Calculations on CaLaAu$_{2}$Ge$_{2}$ [P$\bar{3}$m1, #164] with DFT (r2SCAN) yield an isochoric thermal pressure coefficient γ$_{V}$ at 300 K from r²SCAN of 2.20 MPa/K.
Calculations on Th$_{2}$TiGeO$_{8}$ [I$\bar{4}$m2, #119] with DFT (r2SCAN) yield an isochoric thermal pressure coefficient γ$_{V}$ at 300 K from r²SCAN of 1.17 MPa/K.
With DFT (r2SCAN), we obtain for ferruccite (NaBF$_{4}$) [Cmcm, #63] an isochoric thermal pressure coefficient γ$_{V}$ at 300 K from r²SCAN of 3.86 MPa/K.